crystal & system & theory & Wiberg bond order (WBO) of the germanium–sulfur bond to the leaving group & IAO-derived charge of the germanium center [e] & IAO-derived partial atomic charge on the S being displaced [e] \\
\hline
intermediate of the aqueous GeH$_2$(OH)-SGeH$_3$ + OH⁻ reaction (Ge–S cleavage, GeS$_2$ cluster model) & 3 further explicit waters, etchant at 1 mol/L, associative path; at this point: adduct & ωB97M-V/SMD//B3LYP-D4 & 0.48 & 1.01 & -0.71 \\